Compound & Case & Theory & Result \\
\hline
t-phase Hf$_{0.5}$Zr$_{0.5}$O$_2$ (space group P42/nmc) & clamped to the polar phase's (101) plane at -1% biaxial strain, in its own lowest orientation, one quasi-random Hf16Zr16O64 cell & r2SCAN+rVV10 & mean Bader charge on Hf atoms 2.74 e; mean Bader charge on Zr atoms 2.70 e; mean Bader charge on O atoms -1.36 e \\
polar Pca2₁ orthorhombic HfO$_2$ & (111) film at -2% biaxial strain & r2SCAN+rVV10 & mean Bader charge on Hf atoms 2.73 e; mean Bader charge on O atoms -1.36 e \\
ferroelectric orthorhombic (Pca2_1) HfO$_2$ with 1.56% uncompensated oxygen vacancies (per O site) & (001) film at -2% biaxial strain, Hf32O63 cell & r2SCAN+rVV10 & mean Bader charge on Hf atoms 2.69 e; mean Bader charge on O atoms -1.36 e \\